compound, space group, case, functional, remark, result
NiCuSb2, "P-3m1, trigonal", -, DFT (PBEsol), -, N(E) within ~0.2 eV of EF 0.385 states/eV per atom; average electron speed at the Fermi level 7.337 10⁵ m/s
SrMgPt2Si2(10-10), "P-3m1, trigonal", 11.0 Å film, r2SCAN meta-GGA, doubtful, N(E) within ~0.2 eV of EF 0.465 states/eV per atom
YMnFeGe2, -, "(100)-cut slab, about 8 Å thick, with Cr for the outermost Mn", HSE06 hybrid DFT, -, N(E) within ~0.2 eV of EF 0.411 states/eV per atom; spin polarization near EF 7.23 %; largest local magnetic moment (spin contribution) 3.525 μB
SrFeB, "P4/nmm, tetragonal", -, r2SCAN meta-GGA, -, N(E) within ~0.2 eV of EF 0.499 states/eV per atom; spin polarization near EF -52.78 %; largest local magnetic moment (spin contribution) 1.055 μB
SrIn2Bi(001), "Pmmn, orthorhombic", 15.2 Å film, DFT (PBEsol), -, N(E) within ~0.2 eV of EF 0.411 states/eV per atom
BaFe2Se4(101), "I4/m, tetragonal", 8.6 Å film, DFT (PBEsol), not the ground state; doubtful, N(E) within ~0.2 eV of EF 0.936 states/eV per atom
NbRu2RhAl2, P4mm, "(110) surface, 4.3 Å film", DFT (PBEsol), -, N(E) within ~0.2 eV of EF 0.982 states/eV per atom
ScInAl(11-20), "P-6m2, hexagonal", 11.6 Å film, DFT-LDA, -, N(E) within ~0.2 eV of EF 0.606 states/eV per atom
Rh3Ga(111), "Pm-3m, cubic", 6.6 Å film, DFT (PBEsol), -, N(E) within ~0.2 eV of EF 1.232 states/eV per atom
Ti6Ta2Mo, "P-3, trigonal", -, HISS, -, N(E) within ~0.2 eV of EF 0.457 states/eV per atom
Y3Sc2(11-20), "R-3m, rhombohedral", 6.8 Å film, DFT (PBEsol), -, N(E) within ~0.2 eV of EF 2.080 states/eV per atom
Pd3Ag4(100), "Immm, orthorhombic", 7.0 Å film, r2SCAN meta-GGA, -, N(E) within ~0.2 eV of EF 0.385 states/eV per atom
TaH2, Fm-3m, -, TM, -, N(E) within ~0.2 eV of EF 0.383 states/eV per atom; average electron speed at the Fermi level 5.209 10⁵ m/s
Co2Ge(100), "Pnma, orthorhombic", 7.4 Å film, HSE06 hybrid DFT, -, N(E) within ~0.2 eV of EF 0.235 states/eV per atom; spin polarization near EF 49.57 %; largest local magnetic moment (spin contribution) 1.972 μB
Zr8Si, "I4/mmm, tetragonal", -, rMS-RPBEl, -, N(E) within ~0.2 eV of EF 0.980 states/eV per atom
Zr2S3(010), "C2/m, monoclinic", 5.4 Å film, DFT (PBEsol), -, N(E) within ~0.2 eV of EF 0.584 states/eV per atom